Calculated properties

Calculations on the AlW₄Ta₅(101) surface (P4/mmm, No. 123) (thickness t = 9.6 Å) with optB88-vdW (remark: doubtful: it includes the strain energy of another functional's geometry) yield a surface energy γ of 3.31 J/m2.
Calculations on neutral antisite Rh on the Fe sublattice (Rh_Fe) in PdRhFe₂ (P4/mmm, No. 123) (supercell size: 32 atoms, reference: pure elements) with DFT-PBEsol yield an E_form of 0.21 eV.
Calculations on Fe₂YO₄ (P2/m, No. 10) with DFT-r2SCAN yield a largest single-site spin moment (m_max) of 3.674 μ_B.
With DFT (LDA), we obtain for a free-standing 2D crystal of GaInSSe (P3m1, No. 156) (thickness of 4 layers) a calculated lowest direct bandgap of 0.783 eV.
Calculations on the PtRh₄Ti₅(110) surface (P4/mmm, No. 123) (thickness t = 8.2 Å) with HSEsol yield a calculated energy band gap of 0.00 eV.
Calculations on a Sc dopant on a Ti site (Sc_Ti) (site 1 of 3) in Ti₅Ge (C2/m, No. 12) (1/30 substitution) with optB88-vdW yield a D(E) averaged from about 0.4 eV below to about 0.4 eV above EF of 1.269 states/eV per atom.
With DFT-r2SCAN, we obtain for a neutral vacancy on the Co sublattice (V_Co) (site 2 of 3) in Al₇Ni₄Co₃ (Pm, No. 6) (28-atom simulation cell) an average outward relaxation of the first-neighbor shell around the defect of -0.065 Å and a maximum change in position of a host atom of 0.104 Å.
With DFT-r2SCAN, we obtain for the (110) surface of Y5PtTe4 (I4/mmm) (11.9 Å film) a vacuum work function of 3.10 eV.
Calculations on a S dopant on a Sb site (S_Sb) in MnLiSb (P4/nmm, No. 129) (1/8 substitution) with DFT-HSE06 (remark: doubtful: it includes the strain energy of another functional's geometry) yield a substitution energy E_sub of -0.13 eV.
With DFT-r2SCAN, we obtain for Ni₅Pd₂Fe₂ (C2/m, No. 12) an average distance from Fe to its 12 nearest neighbors of 2.561 Å.
With DFT-PBEsol, we obtain for Zn₂SnTiHf₂N₂ (Amm2, No. 38) a calculated energy band gap of 0.00 eV.
Calculations on the NiSe(0001) surface (P6₃/m, No. 176) (thickness t = 5.6 Å) with MACE-MPA-0 (machine-learned potential) yield a surface energy γ of 0.34 J/m2.